Ge on Si's site near the interface of pseudomorphic Si0.75Ge0.25 on Si(001), 3.4 Å into the Si from interface 1, at a site bonded to 4 Si; TASK (remark: one site in one model; shallow levels aren't counted); stable charge across the gap of Si0.75Ge0.25: 0.00 e
an O vacancy with added NH near the interface of SiO2 on Si0.75Ge0.25(001) strained to Si, 0.3 Å into the Si0.75Ge0.25 from interface 1; DFT-HSE06 (remark: one site in one model; shallow levels aren't counted); stable charge across the gap of Si0.75Ge0.25: 0.00 e
O vacancy with added H and F near the interface of HfO2/SiO2 on Si0.75Ge0.25(001) strained to Si, 0.1 Å into the amorphous SiO2 from interface 1, the upper (001) face of Si0.75Ge0.25 against SiO2; DFT-HSE06 (remark: one site in one model; shallow levels aren't counted); stable charge across the gap of Si0.75Ge0.25: 0.00 e